DFT results

Crystal, Symmetry, System, Functional, Result
MoSeTe, #160, -, LDA, hole effective mass (harmonic mean over directions) 1.066 mₑ; Voigt–Reuss–Hill shear modulus 34.79 GPa; E_Hill 84.64 GPa; single-crystal elastic constant C11 163.7 GPa; single-crystal elastic constant C12 41.49 GPa; single-crystal elastic constant C13 18.95 GPa
AlGa₃N₂PSb, #6, "(2,2) superlattice", PBEsol, mean atomic volume 17.1 Å^3/atom